Computed values

compound	space group	case	method	typical spacing from one oxygen atom to the closest other oxygen atom [Å]	typical separation of O from its nearest Ti neighbour [Å]	typical separation of O from its nearest Si neighbour [Å]	typical spacing from one titanium atom to the closest other titanium atom [Å]	typical separation of Ti from its nearest Si neighbour [Å]	typical spacing from one silicon atom to the closest other silicon atom [Å]
TiSi2	Cmcm	randomly placed interstitial O atoms, 6.1 per 100 lattice sites, begun on the site that a later DFT search found	DFT (PBEsol)	3.66	2.09	1.72	3.25	2.54	2.41